NaCd2InSe3S (Cm, no. 8) / HSE06 hybrid DFT / energy of mixing from NaCd2InS4 and NaCd2InSe4 in the I-42m structure 1.923 meV/atom